Task: estimate the full matrix elements in PBEsol, on HSE06's bands result for CaP (P-62m).
Answer: electron mobility μe (full matrix elements) 93 cm² V⁻¹ s⁻¹ and hole mobility calculated with full matrix elements 87 cm² V⁻¹ s⁻¹